{"formula": "monoclinic NaMnSi2O6", "sg": "C2/c", "case": "element: Na", "xc": "r²SCAN+U", "mean binding energy of Na in the voids [eV per atom]": 1.90, "mean voltage on filling with Na [V]": 1.90, "swelling on filling with Na [%]": 27.3, "Na atoms taken up per formula unit": 1, "energy above rivals once filled with Na [meV per atom]": 15}